Simulation summary

According to PBEsol + non-self-consistent spin-orbit coupling on rescaled r2SCAN geometries, a free-standing 2.93 nm thick (100) film of PtAl (P213) (24 atomic layers, both faces Al/Pt-terminated and cut 0.92 Å above the next Al/Pt layer) has a N(EF) of 0.136 states/(eV atom).
At the optB88-vdW//rev-vdW-DF2 level, the step Si2H6* + F* → SiH3SiH2* + HF* on Mo(110) with a preadsorbed F coverage of 7.1 nm⁻² (1.12 nm² cell) (remark: the same calculation in rev-vdW-DF2 missed its lab check on clean surfaces' barriers; the layer rearranges into a higher form than its reference, and a lower one may exist; an adsorbate has partly split; an adsorbed state may be short-lived; it may split as it lands) shows an activation energy relative to the separately adsorbed reactants of 1.67 eV.
At the scalar-relativistic ωB97M-V level, an isolated pair of neutral S and Zr atoms (lowest electronic state found, head-on collision, by centre-of-mass energy) (remark: not checked against measurements) shows a distance of closest approach r0 at E = 1000 eV of 0.532 Å and a distance of closest approach r0 at E = 3000 eV of 0.3604 Å.
At the r2SCAN+rVV10 level, the reaction SiH3CH3(g) + H* → SiH2CH3* + H2(g) (exchange with a surface group; the two bonds swap partners) at a surface Si atom on hydrogen-covered Si(001) with a (2×1) reconstruction (2.36 nm² cell) shows a length of the new Si-Si bond in the product of 2.35 Å.
At the HSE06 ΔSCF on r2SCAN geometries level, Ga(i) in InGaZnO4 (P2/m, No. 10) (Ga and Zn ordered in rows, charge +1, on the In site with 6 O at 2.15 to 2.21 Å, atom: Ga with 4 O at 1.91 to 1.99 Å and 1 In at 2.39 Å, part of the defect) (remark: such values missed their lab check, which had only other elements; metastable, as the same atoms form a lower defect) shows a ΔEB(Ga 2p) relative to the perfect crystal of -0.21 eV.
At the LAK on r2SCAN geometries level, an O atom (neighbours Zn at 2.05 Å (which has 5 O), Zn at 2.05 Å (4 O), In at 2.15 Å (5 O), In at 2.22 Å (4 O); 2.39 Å from the defect) at an O vacancy (charge +1; the missing O was bonded to 2 In and 2 Zn; nearest metals In at 1.7 Å, Zn at 2.0 Å, Zn at 2.3 Å, Ga at 3.0 Å and In at 3.1 Å) in amorphous InGaZnO_x (In/Ga/Zn molar ratio 1/1/4) (remark: not checked against measurements; a learned potential made the glass; this form is never the stable one in HSE06) shows a ¹⁷O isotropic hyperfine coupling constant of -40.2 MHz, a smallest-magnitude ¹⁷O A-tensor principal component of -29.6 MHz, a ¹⁷O hyperfine tensor eigenvalue of second-largest magnitude of -29.8 MHz and a principal value of A(¹⁷O) with the largest magnitude of -61.3 MHz.
According to RPBE at r2SCAN's lattice, the C(Si)–As(Si) center in 4H-SiC (4H polytype, charge +1, C1 symmetry, local vibrational mode: the 2nd highest of 6 found about its light atoms, mostly of atoms other than the defect's C, in a phonon gap) (remark: its lab check passed, but had no case like this; the defect has a further local mode, which wasn't calculated) has a mode frequency (harmonic) of 709 cm^-1.
At the PBEsol level, diffusion of the Al self-interstitial along the Σ7 (321)[-111] symmetric tilt grain boundary in CsCl-type NiAl (remark: not checked against measurements; a path might leave an antisite behind; may depend on the cell's width; the defect's lowest form includes an antisite, and might come apart) shows a lowest-direction migration energy relative to bulk of 0.69 eV and a migration barrier in the easiest direction minus the bulk's, plus the segregation energy of -3.23 eV.
According to rev-vdW-DF2, adsorbed cyclo[CH2CH2CH2CHCH] on the Si-terminated Mo3Si(110) surface has a change in zero-point energy upon adsorption of 0.01 eV, an adsorbate net charge from Bader charge analysis of -0.64 e, a work function change upon adsorption at one adsorbate per 1.35 nm² of -0.44 eV and a highest harmonic vibrational frequency of the adsorbate of 3007 cm^-1.
According to PBEsol on HSE06 geometries, P on Al's site in wurtzite AlN (P63mc) (charge -1, spin 1/2, about Cs symmetry, nucleus: Al with 4 N at 1.88 to 1.90 Å, 5.03 Å from the atom with the most spin, mean of 2 alike) (remark: this charge is never the stable one; the isotropic part lacks core polarization) has an isotropic component of the aluminum-27 hyperfine interaction of 11.6 MHz and a ²⁷Al dipolar hyperfine coupling b (A∥ = a_iso + 2b) of 0.68 MHz.
At the r2SCAN level, an O atom (bonded to 2 Ga and 1 Zn; 2.53 Å from the defect) at interstitial H (charge +1; as a hydroxyl; nearest metals Ga at 2.4 Å, Zn at 2.5 Å, Zn at 2.5 Å, Ga at 2.7 Å and Ga at 2.8 Å) in amorphous GaZnO_x (Ga/Zn = 2/1) (remark: such values missed their lab check; a learned potential made the glass) shows a C_Q (e²qQ/h) of ¹⁷O of 5.82 MHz and an EFG tensor asymmetry of 0.46.
At the r2SCAN+rVV10//rev-vdW-DF2 level, CH2OH* → CH2* + OH* on Ru(0001) (remark: not checked against measurements) shows a reaction energy E_rxn, non-interacting separate adsorbates of -1.01 eV.